Simulation summary

## BaPbF6 in R-3
r2SCAN results
E$_f$: -2.97 eV/atom

## Rh2Co in C2/m, +1.5% uniaxial strain along [010], other dimensions held
PBEsol results
electronic DOS in a window of about ±0.2 eV centered on the Fermi energy: 1.420 states/eV per atom
spin polarization ratio near the Fermi energy: 11.30 %
largest local magnetic moment (spin contribution): 1.884 μB
energy difference ΔE with respect to the unstrained lattice: 3.638 meV/atom
stress along the uniaxial loading direction (positive for tension): 6.296 GPa

## N1 Zr4 in Pm$\bar{3}$m
r2SCAN results
electronic DOS in a window of about ±0.2 eV centered on the Fermi energy: 0.794 states/eV per atom
Voigt–Reuss–Hill shear modulus: 72.97 GPa
isotropic Young's modulus in the Voigt–Reuss–Hill (VRH) scheme: 185.9 GPa
elastic constant C$_{11}$: 208.0 GPa
elastic constant C$_{12}$: 101.7 GPa
elastic constant C$_{44}$: 90.21 GPa

## As1 In4 P3 Sr4 in Pm
r2SCAN results
D$_{calc}$: 4.799 g/cm3
average nearest-neighbour interatomic distance: 2.778 Å
cell length a: 7.540 Å
unit-cell parameter b: 4.819 Å
c-axis length: 9.310 Å
β angle of the conventional unit cell: 90.42 deg